Computed values

compound & case & theory & remark & result \\
\hline
bare W(110) slab & surface W atom (bonded to H and 10 W, and to 2 C of the adsorbate; 0.1 Å above the adsorbate-free surface's top heavy atom) beside intact adsorbed tricarbonyl(1,3-cyclohexadiene)ruthenium, coverage 0.88 per nm² & r2SCAN ΔSCF on r2SCAN+rVV10 geometries & its lab check passed, but had no case like this; partly dissociated, with a bond stretched by over 18% & W 4f7/2 core-level binding energy (CLBE, Fermi-level reference, aligned to one measured peak) 31.37 eV; W 4f7/2 chemical shift referenced to the substrate's own W 4f7/2 line -0.02 eV; W 4f7/2 core-level shift excluding final-state screening, relative to the same line of the substrate 0.09 eV; final-state contribution to the W 4f7/2 core-level shift relative to the substrate peak -0.11 eV \\
(101)-oriented α-cristobalite SiO$_2$ with a single-silanol surface concentration of 4.9 × 10¹⁴ cm⁻² & W atom (in CH3F4W; bonded to 4 F and C, and to O of the surface) of the adsorbed product of the step O-WF5* + AlMe3 → O-WMeF4* + AlMe2F (earlier: WF6 binds at O-H and loses F as HF), coverage 0.61 per nm² & r2SCAN ΔSCF on r2SCAN+rVV10 geometries & its lab check passed, but had no case like this; its calibration, in a metal, may not carry over; the product may have lower forms; less sure, as electrons probably drifted into a level that the hole pulls down; functionals disagree widely; less sure for a transition metal in a compound & W 4f7/2 binding energy (referenced to the vacuum level of the adsorbate-free surface, calibrated to one measured line) 43.07 eV \\